(010) AlAu2Zn2 surface [Cmc21, #36], film thickness 13.7 Å | DFT (PBEsol) | work function 4.50 eV
TeOSe [P21/m], Sb substituting for Se, 1 in 8 | r2SCAN+D3(BJ)-ATM | substitution energy 1.28 eV
CaTiF5 [C2/c], Cl substituting for F (site 1 of 3), 1 in 20 | HISS | calculated E_LUMO − E_HOMO 4.750 eV | net spin magnetization integrated over the cell 4 μB | highest spin magnetic moment among all atomic sites 0.766 μB
Mg2Pd3Sb [P-3m1, #164] | DFT (PBEsol) | calculated VBM–CBM gap 0.00 eV